With SevenNet-0 (machine-learned potential), we obtain for MnCo₂Ge (I4/mmm) a VRH shear modulus G of 16.32 GPa, an E_VRH of 47.49 GPa, a second-order elastic constant C11 of 216.0 GPa, a second-order elastic constant C12 of 136.2 GPa, a second-order elastic constant C13 of 173.9 GPa and a second-order elastic constant C33 of 181.5 GPa. Calculations on a neutral Zn vacancy in RbTbZnTe3 (Cmcm) (36-atom cell, from the pure elements) with PBEsol (remark: not the ground state) yield a formation energy E_f of 2.04 eV. Calculations on ordered Ba₀.₅Sr₀.₅Te (P4/mmm) with r²SCAN yield an a-axis length of 4.880 Å and a unit cell dimension c of 6.900 Å. With PBEsol, we obtain for a neutral Al vacancy defect (site 2 of 4) in ordered In₀.₂Al₀.₈P₀.₄As₀.₆ (Cm) (30-atom host supercell) a calculated widest band gap in the vicinity of the Fermi level of 1.189 eV and a calculated E_LUMO − E_HOMO of 0.000 eV. Calculations on the (11-20) surface of HgBiAs (P3m1) (4.1 Å film) with PBEsol yield a surface energy σ of 0.29 J m-2. Calculations on TiPd2 (I4/mmm) with r²SCAN yield an a-axis length of 3.248 Å, a unit cell dimension c of 8.693 Å, a crystallographic density Dx of 9.444 g/cc, an average distance from each atom to its closest neighbor of 2.672 Å and an average nearest-neighbor distance around Ti (CN = 14) of 2.880 Å. When it is measured, a = 3.24, c = 8.48 Å (MoSi2 type). With PET-OMat-S (machine-learned potential), we obtain for a neutral Co antisite on the Pt site in CoPtGe₂ (P2₁/m) (supercell size: 32 atoms, reference: pure elements) a formation energy E_f of 0.76 eV. With PBEsol, we obtain for Bi₂Si₃O₈Br (P1) (intermediate pair configuration) (remark: doubtful: the cells may be in different spin or electronic states, so their differences needn't come from the stated change) a pair binding energy (negative = bound) of -3.398 eV.